{"compound": "GaAs (F-43m) with 6.25% of the As atoms replaced by Sn (1.4×10²¹ cm⁻³)", "system": "neutral dopants in a periodic supercell, undoped r2SCAN lattice parameters", "method": "r²SCAN", "remark": "the same calculation in HSE06 missed its lab check", "SOC correction to m*_opt for the undoped host with rigid bands filled to the same hole density [%]": 17}
{"compound": "AlSb (F-43m) with Si on 1.56% of the Sb sites (2.7×10²⁰ cm⁻³)", "system": "periodic array of neutral dopants, at the undoped r2SCAN+rVV10 lattice", "method": "r²SCAN", "remark": "the same calculation in HSE06 missed its lab check", "SOC correction to m*_opt for the undoped host with rigid bands filled to the same hole density [%]": 19}
{"compound": "Pmc21 MgZnO2 doped with 1.3×10^21 cm^-3 Al on Zn sites (6.25% substitution)", "system": "ordered alloy, periodically repeated neutral dopants, lattice constants fixed at the undoped r2SCAN values", "method": "r²SCAN", "remark": "the same calculation in HSE06 missed its lab check", "SOC-induced change in the optical effective mass (undoped host, rigid-band approximation, same electron concentration) [%]": 0.0}